Computed values

Crystal & Method & Result \\
\hline
tetragonal HgCdTe2 (100) [zincblende (110)] grown on orthorhombic CaZrO3 (001) & r²SCAN+rVV10 & work of separation 0.51 J m⁻²; minimum atom–atom distance between film and substrate 2.23 Å; potential step due to the interface dipole 0.74 eV \\
Tl (0001)–ThH2-structured Pt2Si (101) interface & r²SCAN+rVV10 & work of separation 1.71 J m⁻²; work of adhesion (capped at twice the metal surface energy) 0.94 J m⁻²; Young's contact angle 0 degrees; interfacial separation 2.26 Å \\
F-43m BAs(110) on Fm-3m SrCl2(111) & r²SCAN+rVV10 & work of separation 0.26 J m⁻²; minimum atom–atom distance between film and substrate 1.93 Å; potential step due to the interface dipole 0.96 eV \\
triclinic Nb2Se9 (001) grown on anticotunnite Cs2S (001) & r²SCAN+rVV10 & work of separation 0.51 J m⁻²; minimum atom–atom distance between film and substrate 2.18 Å; potential step due to the interface dipole 1.76 eV \\